r2SCAN gives Th3Ni3Bi4 (space group I-43d) (temperature: 300) a r2SCAN Boltzmann-transport lattice thermal conductivity κl along the best-conducting direction at 300 K of 3.70 W/(m·K), an isotropic average of the lattice thermal conductivity tensor at 300 K without isotopic disorder (phonon Boltzmann equation, r2SCAN meta-GGA) of 3.79 W/(m·K), a τ_4ph⁻¹/τ_tot⁻¹ for heat-carrying modes (r2SCAN-BTE, T = 300 K) of 6.5 %, a r2SCAN BTE mean free path Λ50 at 50% thermal conductivity accumulation at 300 K of 41.2 nm, an aa component of the lattice thermal conductivity tensor at 300 K (BTE with r2SCAN force constants) of 3.70 W/(m·K) and a κL along b at 300 K (r2SCAN, phonon BTE) of 3.70 W/(m·K). r2SCAN predicts that SrCaGe (space group Pnma) (temperature: 300) has a r2SCAN Boltzmann-transport lattice thermal conductivity κl along the best-conducting direction at 300 K of 1.90 W/(m·K), an isotropic average of the lattice thermal conductivity tensor at 300 K without isotopic disorder (phonon Boltzmann equation, r2SCAN meta-GGA) of 1.84 W/(m·K), a τ_4ph⁻¹/τ_tot⁻¹ for heat-carrying modes (r2SCAN-BTE, T = 300 K) of 9.7 %, a r2SCAN BTE mean free path Λ50 at 50% thermal conductivity accumulation at 300 K of 17.6 nm, an aa component of the lattice thermal conductivity tensor at 300 K (BTE with r2SCAN force constants) of 1.67 W/(m·K) and a κL along b at 300 K (r2SCAN, phonon BTE) of 1.90 W/(m·K). r2SCAN gives CsVF3 (space group P63/mmc) (temperature: 300) (remark: without scattering by spins) a r2SCAN Boltzmann-transport lattice thermal conductivity κl along the best-conducting direction at 300 K of 5.07 W/(m·K), an isotropic average of the lattice thermal conductivity tensor at 300 K without isotopic disorder (phonon Boltzmann equation, r2SCAN meta-GGA) of 2.18 W/(m·K), an aa component of the lattice thermal conductivity tensor at 300 K (BTE with r2SCAN force constants) of 0.73 W/(m·K), a κL along b at 300 K (r2SCAN, phonon BTE) of 0.73 W/(m·K) and a lattice thermal conductivity along [001] at 300 K obtained by solving the BTE with r2SCAN force constants of 5.07 W/(m·K). r2SCAN predicts that V2TcCo3Si2 (space group Pn-3m) (temperature: 300) (remark: without scattering by electrons or spins; metallic, and in good metals electrons carry most of the heat; the lattice part leaves out scattering by electrons, so may be too high) has a r2SCAN Boltzmann-transport lattice thermal conductivity κl along the best-conducting direction at 300 K of 17.67 W/(m·K), an isotropic average of the lattice thermal conductivity tensor at 300 K without isotopic disorder (phonon Boltzmann equation, r2SCAN meta-GGA) of 17.73 W/(m·K), an aa component of the lattice thermal conductivity tensor at 300 K (BTE with r2SCAN force constants) of 17.67 W/(m·K), a κL along b at 300 K (r2SCAN, phonon BTE) of 17.67 W/(m·K) and a lattice thermal conductivity along [001] at 300 K obtained by solving the BTE with r2SCAN force constants of 17.67 W/(m·K).